Computed values

r2SCAN+rVV10 on rescaled rev-vdW-DF2 geometries gives interstitially dissolved hydrogen just under the stepped (211) face of iridium (weakest-bound H at 15.1 atoms/nm² (11/cell), most stable site at 2.15–4.3 Å depth, others still adsorbed) (remark: the same calculation in rev-vdW-DF2 missed its lab check on pure metals) a ΔE relative to on-surface H of 1.57 eV. RPBE on rescaled rev-vdW-DF2 geometries gives tetragonal MoSi2(110) (Mo/Si-terminated) with H in a subsurface interstitial site (weakest-bound H at 9.3 atoms/nm² (5/cell), most stable site at 2.15–4.3 Å depth, others still adsorbed) (remark: the same calculation in rev-vdW-DF2 missed its lab check on pure metals; reference state: metastable, as a structure with two adatoms bonded lies lower) a ΔE relative to on-surface H of 1.26 eV.